Calculated properties

Calculations on As on Si's site next to a vacancy of O in α-quartz SiO2 (P3221) (charge 0, spin 1/2, about C1 symmetry, nucleus: O with 1 Si at 1.60 Å and 1 As at 1.78 Å, 4.56 Å from the atom with the most spin) with DD-PBE0 on HSE06 geometries yield an isotropic ¹⁷O HFCC of -98.2 MHz, an anisotropic ¹⁷O hyperfine coupling constant b (A∥ = a + 2b) of -12.0 MHz, an oxygen-17 quadrupole coupling constant (QCC) of -6.85 MHz and a spin-up minus spin-down electron count in the atom's Voronoi cell of 0.074 electrons. With DD-PBE0 on HSE06 geometries, we obtain for the point defect Ti(Hf) in monoclinic HfO2 (P21/c) (charge +1, spin 1/2, about C1 symmetry, nucleus: O with 3 Hf at 2.05 to 2.12 Å, 2.73 Å from the atom with the most spin) an isotropic ¹⁷O HFCC of -2.21 MHz, an anisotropic ¹⁷O hyperfine coupling constant b (A∥ = a + 2b) of -4.20 MHz, an oxygen-17 quadrupole coupling constant (QCC) of -0.59 MHz and a spin-up minus spin-down electron count in the atom's Voronoi cell of 0.022 electrons.